Computed values

* MgPoO₃ [Pnma]: HSE06 calculated Eg^dir 4.29 eV, calculated Eg (with SOC) 3.61 eV, calculated lowest direct energy gap with spin–orbit effects 3.69 eV
* Ti₄Bi₃ [I4̄3d]: r²SCAN magnitude of CQ(Bi) 52.0 MHz, highest-frequency Bi NQR line 8.66 MHz
* Ac₃NpP₂N₈ [P3̄m1]: HSE06 calculated band-gap energy 1.8 eV
* FrAuGa [Cmce]: r²SCAN real part of the dielectric function at 633 nm -1.1, imaginary permittivity ε″ at 633 nm 12